Simulation summary

With LDA, we obtain for MgHg2PAs in P3m1 a lowest optical phonon frequency at Γ (imaginary shown as negative) of 47.79 1/cm.
With HSE06@PBE, we obtain for W3MoO12 in P4 (-3% biaxial strain in the (001) plane, other dimensions held) a computed minimum direct energy gap of 2.608 eV.
Calculations on tetragonal Ga4Al2P3Sb3 in P-4m2, No. 115 (ε_[110] = +1.2%, uniaxial) with PBE yield an energy difference ΔE with respect to the unstrained lattice of 0.732 meV per atom and a σ_uniaxial (tensile > 0) of 0.841 GPa.
With LDA, we obtain for cubic GeO2 (germanium oxide) in Fm-3m, No. 225 (pressurized to 6 GPa) a density of 6.746 g/cm^3, an average nearest-neighbour interatomic distance of 2.030 Å and a shortest Ge–X distance (X any atom) of 2.030 Å. As measured, GeO2 (α) at ambient pressure has a density of 6.239 g/cm³.